First-principles data

Compound	Symmetry	Case	Method	Remark	Result
BaSrMnO4	I4mm	at 300 K	r²SCAN+U	-	median mean free path of heat carriers 40 nm; median group speed of heat-conducting phonon modes 3.0 km s⁻¹; median τ of heat-carrying phonons 10 ps
Rb6O2Se	P31m	at 300 kelvin	r²SCAN+rVV10	-	lattice thermal conductivity 0.73 W m⁻¹ K⁻¹; kL (no isotope scattering) 0.73 W m⁻¹ K⁻¹; κph with boundary scattering for 100 nm grains 0.62 W m⁻¹ K⁻¹; phonon thermal diffusivity Dph 0.55 mm²/s; isochoric heat capacity per unit volume 1.33 MJ/(m³ K); specific-heat-weighted anharmonic phonon linewidth in percent of frequency 7.3
Na2CoCl4	Pnma	-	r²SCAN+U	-	Na root mean square displacement (1D RMSD) at 298 K 0.175 Å; Co root mean square displacement (1D RMSD) at 298 K 0.149 Å; Cl root mean square displacement (1D RMSD) at 298 K 0.165 Å
Sn2O3	C2/m	holes	HSE06 with spin–orbit coupling	-	S at carrier concentration 1e+18 cm⁻³ and T = 900 K 740 μV K⁻¹; S at carrier concentration 1e+19 cm⁻³ and T = 900 K 542 μV K⁻¹; S at carrier concentration 1e+20 cm⁻³ and T = 900 K 344 μV K⁻¹; S at carrier concentration 1e+21 cm⁻³ and T = 900 K 149 μV K⁻¹
SrIn2P2	P63/mmc	-	r²SCAN+rVV10	-	u_rms,∥c(Sr, 298 K) 0.101 Å; rms displacement of Sr perpendicular to c at 298 K 0.090 Å; u_rms,∥c(In, 298 K) 0.090 Å; rms displacement of In perpendicular to c at 298 K 0.097 Å; u_rms,∥c(P, 298 K) 0.095 Å; rms displacement of P perpendicular to c at 298 K 0.084 Å
LiP5	Pna21	-	r²SCAN with spin–orbit coupling	-	intrinsic carrier concentration at 900 K 2e+16 cm^-3
double perovskite Sr2GdRuO6	-	at 600 kelvin	DFT (r2SCAN)	-	lattice thermal conductivity 1.7 W m⁻¹ K⁻¹; kL (no isotope scattering) 1.7 W m⁻¹ K⁻¹; κph with boundary scattering for 100 nm grains 1.5 W m⁻¹ K⁻¹; phonon thermal diffusivity Dph 0.61 mm²/s; isochoric heat capacity per unit volume 2.81 MJ/(m³ K); specific-heat-weighted anharmonic phonon linewidth in percent of frequency 6.7
CsHS2O7	P-1	holes	HSE06 with spin–orbit coupling	The holes are so heavy that they may hop rather than move in bands, which the calculation assumes	maximum PF/τ at room temperature 4.5 ×10¹⁰ W/(m K² s); maximum PF/τ at 600 K 4.0 ×10¹⁰ W/(m K² s); maximum PF/τ at 900 K 3.1 ×10¹⁰ W/(m K² s)
Pd5SnP	P4/mmm	-	PBEsol with spin–orbit coupling	-	a-axis plasma energy 4.3 eV; plasma frequency ωp along c 4.7 eV
Li2TaNbO6	R3	at 300 kelvin	DFT (r2SCAN)	-	κ_lat (a axis) 4.4 W m⁻¹ K⁻¹; lattice thermal conductivity along the b axis 4.4 W m⁻¹ K⁻¹; κL along c 5.9 W m⁻¹ K⁻¹
C24H20BRb	I-42m	electrons	HSE06 with spin–orbit coupling	-	S at carrier concentration 1e+18 cm⁻³ and T = 600 K -696 μV K⁻¹; S at carrier concentration 1e+19 cm⁻³ and T = 600 K -498 μV K⁻¹; S at carrier concentration 1e+20 cm⁻³ and T = 600 K -300 μV K⁻¹; S at carrier concentration 1e+21 cm⁻³ and T = 600 K -105 μV K⁻¹
LaMnSbO6	P312	-	r²SCAN+U and HSE06	-	ε_inf 4.28; ionic dielectric constant 11.3; refraction index 2.07; Δn 0.187; sub-bandgap reflectance 0.121; electronic polarizability 14.8 Å³ per formula unit
Sr3ScP3	Pnma	at 600 K	r²SCAN+rVV10	-	κL along a in a single 100 nm grain 0.72 W m⁻¹ K⁻¹; intragrain lattice thermal conductivity along b for a grain size of 100 nm 1.4 W m⁻¹ K⁻¹; κL ∥ c (within one 100 nm grain) 0.93 W m⁻¹ K⁻¹
SrZnSbF	P4/nmm	electrons	HSE06 with spin–orbit coupling	-	maximum PF/τ at room temperature 5.3 ×10¹⁰ W/(m K² s); maximum PF/τ at 600 K 11 ×10¹⁰ W/(m K² s); maximum PF/τ at 900 K 15 ×10¹⁰ W/(m K² s)
AgInTe2	P-4m2	at 300 kelvin	r²SCAN+rVV10	-	κL along a in a single 100 nm grain 1.4 W m⁻¹ K⁻¹; intragrain lattice thermal conductivity along b for a grain size of 100 nm 1.4 W m⁻¹ K⁻¹; κL ∥ c (within one 100 nm grain) 0.90 W m⁻¹ K⁻¹
C12H12Ag2N8Zn	P-421c	-	r²SCAN+rVV10	-	averaged Ag self-IFC 154 N/m; averaged Zn self-IFC 204 N/m; averaged C self-IFC 822 N/m; averaged N self-IFC 641 N/m; averaged H self-IFC 231 N/m